Simulation summary

We ran DFT-r2SCAN on Pd2Au8In in C2/m and found that its permittivity at 633 nm (ε1) is -8.8 and its permittivity at 633 nm (ε2) is 12.

When CaPd$_{6}$Bi in P4/mmm is calculated with DFT-r2SCAN, the permittivity at 633 nm (ε1) is -5.3 and the permittivity at 633 nm (ε2) is 24.

We ran r²SCAN+rVV10 on La2GaSb in Cmcm and found that its permittivity at 633 nm (ε1) is 7.8 and its permittivity at 633 nm (ε2) is 15.

We ran DFT-r2SCAN on LaAu$_{3}$In in Cmcm and found that its permittivity at 633 nm (ε1) is -12 and its permittivity at 633 nm (ε2) is 15.

When LaAgSn$_{2}$ in Cmcm is calculated with DFT-r2SCAN, the permittivity at 633 nm (ε1) is -2.0 and the permittivity at 633 nm (ε2) is 20.

We ran DFT-r2SCAN on La$_{3}$Rh$_{7}$Ge$_{2}$ in R-3m and found that its permittivity at 633 nm (ε1) is -5.8 and its permittivity at 633 nm (ε2) is 25.

We ran DFT-r2SCAN on ScNi$_{5}$In$_{7}$ in Imm2 and found that its permittivity at 633 nm (ε1) is 4.2 and its permittivity at 633 nm (ε2) is 20.

When In$_{3}$Ga$_{2}$Sn$_{3}$ in Immm is calculated with DFT-r2SCAN, the permittivity at 633 nm (ε1) is -44 and the permittivity at 633 nm (ε2) is 25.

When BaPdAl$_{3}$ in I4mm is calculated with DFT-r2SCAN, the permittivity at 633 nm (ε1) is -12 and the permittivity at 633 nm (ε2) is 15.

When Ba$_{2}$RhAuZn$_{6}$ in Fm-3m is calculated with DFT-r2SCAN, the permittivity at 633 nm (ε1) is 12 and the permittivity at 633 nm (ε2) is 14.

We ran DFT-r2SCAN on Fe2TiSn in P4/mmm and found that its permittivity at 633 nm (ε1) is -3.5 and its permittivity at 633 nm (ε2) is 19.

We ran r²SCAN+U+rVV10 on K$_{2}$CoBr$_{6}$ in R-3m and found that its permittivity at 633 nm (ε1) is 2.1 and its permittivity at 633 nm (ε2) is 0.59.